First-principles data

Sr2Ag2PSb in P-6m2, +4.5% biaxial strain in the (10-10) plane | HSE | E_strain 27.51 meV/atom | mean in-plane stress (negative in compression) 3.457 GPa